Crystal & Symmetry & System & Functional & Near-Fermi-level density of states (DOS, window half-width ≈ 0.4 eV) [states/eV per atom] \\
\hline
monoclinic In₄BSb₅ & Cm, #8 & - & v2-sregTM & 0.068 \\
trigonal Sr₂Au₃Ga₆ & P31m, #157 & neutral gallium interstitial, calculated in a cell of 33 atoms & HSE06 & 0.321 \\